## TiAl (space group No. 123), Ar trapped at a vacancy of Ti, Ar adjacent to 4 Ti and 8 Al
r2SCAN results
remark: run without spin, though r2SCAN would give the crystal moments
minimum Ar-Ti distance: 2.81 Å
minimum Ar-Al distance: 2.97 Å
off-centre distance of argon from the closest ideal titanium site (vacated): 0.00 Å